Calculated properties

compound & symmetry & case & method & electron work function [eV] \\
\hline
Ni2Co3O8(100) & C2/m & - & r2SCAN & 5.6 \\
ScIn2(110) & Cmmm & - & r2SCAN & 4.3 \\
B2 PdBe(211) & - & - & r2SCAN & 4.6 \\
Ni3PdSi4(011) & P2_1/m & nonmagnetic calculation & r2SCAN & 4.7 \\
Zr3Ru4In(11-26) & R-3m & - & r2SCAN & 3.7 \\
Pr2AuP3(110) & Pnma & - & r2SCAN & 3.3 \\
TmLuOs(112) & Pnma & - & r2SCAN & 3.4 \\
Y2Ni2Cu(011) & Immm & nonmagnetic calculation & r2SCAN & 2.9 \\